Computed values

According to r2SCAN, Ru diffusing by the vacancy mechanism in Cu [Fm-3m] (substitutional on the Cu site, paired with V_Cu) (remark: not checked against measurements) has a 3D migration barrier of 1.22 eV, an E_saddle,max (solute hops) − E_min (solute–vacancy pair) of 1.22 eV and a vacancy–solute binding energy, positive for attraction of 0.01 eV.
According to r2SCAN+rVV10, initially bare m-HfO2(-111) after substitution of 5.3 O/nm² by 2 F per O removed (in-plane supercell area: 1.31 nm2) (remark: from a provisional projection) has an average Hf-O back-bond ICOHP before surface modification (bonds that stay intact, surface Hf that receives 2 added F) of -4.68 eV and a post-modification mean ICOHP of surviving back bonds to O at surface Hf bonded to 2 added F of -4.53 eV.
At the r2SCAN+rVV10 level, one N2 molecule on free-standing monolayer 1H-MoS2 with one S vacancy in the upper face (in its physisorption well on the upper side) shows a height of its centre of mass above the sheet's mid-plane of 4.15 Å, an in-plane separation between the molecular center of mass (COM) and the center of the defect of 0.33 Å, an acute angle between the molecule's axis and the sheet's normal of 69 degrees, a q_Bader(molecule) of -0.02 e, a closest N(molecule)···S(sheet) contact of 3.61 Å and a closest N(molecule)···Mo(sheet) contact of 4.25 Å.
According to r2SCAN, interstitial Ti in ceria (CeO2) [Fm-3m] (remark: this charge state isn't settled) has a Bader charge of the Ti atom in charge state +5 of 2.21 e.